Calculated properties

1. Zr3Sc2C4 [C2/m, no. 12]: r2SCAN meta-GGA elongation of the Wulff shape 1.01, flatness of the equilibrium crystal shape 1.17, percentage of total facet area from the dominant form in the equilibrium morphology 60 %, Wulff-averaged surface energy 1.537 J m-2, energy of formation of a 5 nm nanocrystal -0.644 eV atom⁻¹, equilibrium morphology sphericity 0.84
2. B2S2O9 [C2, no. 5]: r²SCAN+rVV10 volumetric mass density 2.81 g/cm³, formation energy ΔEcp relative to the most competing phases -56 meV per atom, E_coh per atom 5.20 eV atom⁻¹
3. Ti12Pb7CaO32 [Cm, no. 8]: HSE06+D3 magnetic moment 0.0 μB per atom
4. SmK3Cl6 [R3, no. 146]: r²SCAN+rVV10 volume per atom 32 Å3/atom
5. Cr3In2O8 [C2/m, no. 12]: r²SCAN+rVV10 bulk modulus K 193 GPa
6. V2Hf3Ge3 [P63/mcm, no. 193]: r²SCAN+rVV10 maximum atomic magnetic moment μ_max 1.32 Bohr magnetons, magnetic polarization J 0.00 T, spin polarization ratio at the Fermi energy (absolute value) 0.00 %, energy change from FM to the most stable non-FM ordering -78 meV per magnetic atom
7. CoHoC [P42/mmc, no. 131], (101) surface plane, slab: large: r2SCAN meta-GGA E_ads of H2O (r2SCAN) -1.07 eV, E_ads of NH3 (r2SCAN) -0.81 eV, adsorption energy of H2O relative to that of NH3 at the r²SCAN level -0.267 eV
8. cubic TaKO3: a search for hops corrected in HSE06 (with a learned potential, which alone relaxed some or all structures) Em (H_i, 3D, HSE06) 0.563 eV
9. Sn15MnBi16O56 [P-1, no. 2]: r2SCAN meta-GGA volume per atom 14 Å3/atom
10. Nb5Ta4Ti2 [P-1, no. 2]: r²SCAN+rVV10 formation energy 0.0 eV atom⁻¹
11. CdCu2GeTeS3 [Cm, no. 8]: r²SCAN+rVV10 calculated band gap Eg 0.5 eV
12. CaHfB2O6 [R-3, no. 148]: r2SCAN meta-GGA bulk modulus K 125 GPa
13. In7Te10 [R32, no. 155]: DD-RSH-CAM with spin-orbit coupling calculated band gap Eg 1.8 eV
14. In2GeSe [I-42d, no. 122]: r²SCAN+rVV10 (remark: no self-trapped carrier was found) STH binding energy 0.00 eV
15. SnHgLi2Te4 [I-42m, no. 121]: HSE06 hybrid DFT calculated band gap Eg 1.3 eV
16. HgAg2GeSe4 [I-4, no. 82]: HSE06+D3 magnetic moment 0.0 μB per atom
17. Ga2InN3 [Cmc21, no. 36]: G0W0 with spin-orbit coupling calculated band gap Eg 2.3 eV
18. HfZn8Si7Sb16 [I-4]: HSEsol volume per atom 27 Å3/atom
19. half-Heusler MgAuSn [F-43m]: r2SCAN meta-GGA formation energy -0.5 eV atom⁻¹
20. Sr2PdAl3 [Cm]: r2SCAN meta-GGA volume per atom 25 Å3/atom
21. double perovskite Ca3TeO6: vdW-DF-cx formation energy -2.5 eV atom⁻¹
22. Sr24AlIr7O48 [P1]: r2SCAN meta-GGA (remark: the magnetic order is undecided) maximum atomic magnetic moment μ_max 1.17 Bohr magnetons, magnetic polarization J 0.00 T, spin polarization ratio at the Fermi energy (absolute value) 0.00 %, energy change from FM to the most stable non-FM ordering -12 meV per magnetic atom
23. pyrochlore Ti2Y2O7: SCAN magnetic moment 0.0 μB per atom
24. Zn2La4O [Fd-3m, no. 227], (100) surface plane: r²SCAN+rVV10 E_surf 1.1 J m-2